(2×1)-reconstructed Si(100) surface with each dimer atom capped by a single H, band of the scissor of CH2 bonded to C and N (mixed with the antisymmetric deformation of CH3 bonded to C; antisymmetric deformation of CH3 bonded to N; 2 modes per cell) at the reacting site after the step Si-H* + Hf(NEtMe)4 → Si-Hf(NEtMe)3* + HNEtMe, 1.2 nm² cell by DFT-PBEsol (remark: not checked against measurements; the product may have lower forms; rough, from few k-points) -> in-plane IR intensity per cell (x + y) 9.2 km/mol